Simulation summary

Calculations on triclinic Ca₂CrP₃ (#2) (-2% isotropic strain within the (001) plane) with PBEsol+DMFT yield a largest paramagnetic-state d-shell local moment at long times of 0.495 μB, a largest instantaneous d-shell moment m_inst of 2.012 μB and a m*/m_band of 1.355. Calculations on trigonal CoNiW₂P₄ (#164) with PBEsol+DMFT yield a largest paramagnetic-state d-shell local moment at long times of 0.086 μB, a largest instantaneous d-shell moment m_inst of 1.310 μB and a m*/m_band of 1.119. With PBEsol+DMFT, we obtain for rhombohedral FeCo₂Ni₂ (#160) ((0001) plane strained biaxially by +1.5%, remaining dimensions unchanged) a largest paramagnetic-state d-shell local moment at long times of 1.732 μB, a largest instantaneous d-shell moment m_inst of 2.359 μB and a m*/m_band of 2.675. With PBEsol+DMFT, we obtain for Fe2Ni (Immm) a largest paramagnetic-state d-shell local moment at long times of 1.605 μB, a largest instantaneous d-shell moment m_inst of 2.307 μB and a m*/m_band of 3.392. With PBEsol+DMFT, we obtain for cubic Ba₂ScMoO₆ (#225) a largest paramagnetic-state d-shell local moment at long times of 0.583 μB, a largest instantaneous d-shell moment m_inst of 1.642 μB and a m*/m_band of 1.560. With PBEsol+DMFT, we obtain for Gd2YMn4Sn4 (Immm) (remark: not the ground state) a largest paramagnetic-state d-shell local moment at long times of 3.343 μB and a largest instantaneous d-shell moment m_inst of 3.525 μB. Calculations on cubic Laves phase TaCo₂ with PBEsol+DMFT yield a largest paramagnetic-state d-shell local moment at long times of 0.272 μB, a largest instantaneous d-shell moment m_inst of 1.499 μB and a m*/m_band of 1.411. With PBEsol+DMFT, we obtain for orthorhombic Co₃Pd₂Ni (#74) a largest paramagnetic-state d-shell local moment at long times of 1.746 μB and a largest instantaneous d-shell moment m_inst of 1.927 μB. Calculations on double perovskite LiLa₂RuO₆ with PBEsol+DMFT yield a largest paramagnetic-state d-shell local moment at long times of 2.322 μB and a largest instantaneous d-shell moment m_inst of 2.646 μB. With PBEsol+DMFT, we obtain for Ta3Mn5Co3Zn (P3m1) a largest paramagnetic-state d-shell local moment at long times of 0.721 μB, a largest instantaneous d-shell moment m_inst of 2.121 μB and a m*/m_band of 1.534. Calculations on CaFeC (P4/nmm) with PBEsol+DMFT yield a largest paramagnetic-state d-shell local moment at long times of 0.141 μB, a largest instantaneous d-shell moment m_inst of 1.688 μB and a m*/m_band of 1.194. With PBEsol+DMFT, we obtain for tetragonal MgVIr₄Ga₂ (#123) a largest paramagnetic-state d-shell local moment at long times of 1.127 μB, a largest instantaneous d-shell moment m_inst of 1.992 μB and a m*/m_band of 1.857. Calculations on orthorhombic Mg₂MnSe₃ (#44) (under 4 GPa) with PBEsol+DMFT yield a largest paramagnetic-state d-shell local moment at long times of 4.775 μB and a largest instantaneous d-shell moment m_inst of 4.798 μB. Calculations on trigonal TiMnTe₄ (#164) with PBEsol+DMFT yield a largest paramagnetic-state d-shell local moment at long times of 2.907 μB and a largest instantaneous d-shell moment m_inst of 3.175 μB. Calculations on CoB (P-6m2) with PBEsol+DMFT yield a largest paramagnetic-state d-shell local moment at long times of 0.102 μB, a largest instantaneous d-shell moment m_inst of 1.405 μB and a m*/m_band of 1.288. Calculations on hexagonal Fe₂Ni₇ (#189) with PBEsol+DMFT yield a largest paramagnetic-state d-shell local moment at long times of 2.412 μB and a largest instantaneous d-shell moment m_inst of 2.684 μB. With PBEsol+DMFT, we obtain for triclinic MnPd₄ (#2) (+0.5% strain applied along the [010] axis) a largest paramagnetic-state d-shell local moment at long times of 4.146 μB and a largest instantaneous d-shell moment m_inst of 4.217 μB. Calculations on monoclinic MoMnSe₄ (#12) (lattice parameters set to CrMnSe₄ values) with PBEsol+DMFT yield a largest paramagnetic-state d-shell local moment at long times of 3.104 μB and a largest instantaneous d-shell moment m_inst of 3.361 μB. With PBEsol+DMFT, we obtain for trigonal Ni₂AgIn₂ (#156) a largest paramagnetic-state d-shell local moment at long times of 0.073 μB, a largest instantaneous d-shell moment m_inst of 0.960 μB and a m*/m_band of 1.258. With PBEsol+DMFT, we obtain for orthorhombic lanthanum cuprate (-3% isotropic strain within the (001) plane) a largest paramagnetic-state d-shell local moment at long times of 0.800 μB and a largest instantaneous d-shell moment m_inst of 0.922 μB. Calculations on tetragonal WPd₄ (#87) with PBEsol+DMFT yield a largest paramagnetic-state d-shell local moment at long times of 0.019 μB, a largest instantaneous d-shell moment m_inst of 0.770 μB and a m*/m_band of 1.029. Calculations on orthorhombic Sc₆IrCo₅ (#65) (+1.5% strain applied along the [001] axis) with PBEsol+DMFT yield a largest paramagnetic-state d-shell local moment at long times of 0.252 μB, a largest instantaneous d-shell moment m_inst of 1.420 μB and a m*/m_band of 1.461. Calculations on hexagonal CoIn₈ (#189) with PBEsol+DMFT yield a largest paramagnetic-state d-shell local moment at long times of 0.207 μB, a largest instantaneous d-shell moment m_inst of 1.382 μB and a m*/m_band of 1.184. With PBEsol+DMFT, we obtain for monoclinic MnPt₂Co₃ (#12) (+0.75% strain applied along the [010] axis) a largest paramagnetic-state d-shell local moment at long times of 3.248 μB and a largest instantaneous d-shell moment m_inst of 3.495 μB. With PBEsol+DMFT, we obtain for NbCoCu4 (F-43m) a largest paramagnetic-state d-shell local moment at long times of 0.279 μB, a largest instantaneous d-shell moment m_inst of 1.790 μB and a m*/m_band of 1.291. Calculations on BaYMn2O6 (P4/mmm) with PBEsol+DMFT yield a largest paramagnetic-state d-shell local moment at long times of 3.368 μB and a largest instantaneous d-shell moment m_inst of 3.551 μB. With PBEsol+DMFT, we obtain for tetragonal La₂Ni₄CoSi₃ (#115) (applied [100]–[001] shear of +3.6%) a largest paramagnetic-state d-shell local moment at long times of 1.444 μB and a largest instantaneous d-shell moment m_inst of 1.798 μB. With PBEsol+DMFT, we obtain for tetragonal Ru₅Sn₂Si (#139) a largest paramagnetic-state d-shell local moment at long times of 0.622 μB, a largest instantaneous d-shell moment m_inst of 1.658 μB and a m*/m_band of 1.451. Calculations on Ni2Co3Ru5 (Amm2) (Amm2 order with 30% unlike pairs) with PBEsol+DMFT yield a largest paramagnetic-state d-shell local moment at long times of 0.781 μB, a largest instantaneous d-shell moment m_inst of 1.640 μB and a m*/m_band of 1.753. Calculations on hexagonal MnGa₂Al₆ (#189) (-2% strain applied along the [0001] axis) with PBEsol+DMFT yield a largest paramagnetic-state d-shell local moment at long times of 0.336 μB, a largest instantaneous d-shell moment m_inst of 1.839 μB and a m*/m_band of 1.132. Calculations on NbMnFeGa (P-43m) (on the lattice of VMnFeGa) with PBEsol+DMFT (remark: doubtful: a control may not isolate what it is meant to, or may not be quite as described) yield a largest paramagnetic-state d-shell local moment at long times of 0.865 μB, a largest instantaneous d-shell moment m_inst of 2.094 μB and a m*/m_band of 1.700. With PBEsol+DMFT, we obtain for cubic NbCr₃C₄ (#221) (-1% isotropic strain within the (001) plane) a largest paramagnetic-state d-shell local moment at long times of 0.767 μB, a largest instantaneous d-shell moment m_inst of 2.042 μB and a m*/m_band of 1.787.